DFT results

Q: What does r²SCAN give for an O vacancy with added H and F near the interface of amorphous Al2O3 on amorphous InGaZnO4 (0.2 Å into the amorphous InGaZnO4 from interface 1) (remark: one site in one model; this method missed its lab check)?
A: The O–H bond length in charge state +2 is 0.968 Å, the harmonic wavenumber of the O-H stretching vibration for charge state +2 is 3674 cm⁻¹, the anharmonic O-H stretch wavenumber, charge state +2 is 3464 cm⁻¹, the harmonic ω(O-D) at charge state +2 is 2675 cm⁻¹ and the anharmonic O–D stretching-mode wavenumber (q = +2) is 2563 cm⁻¹.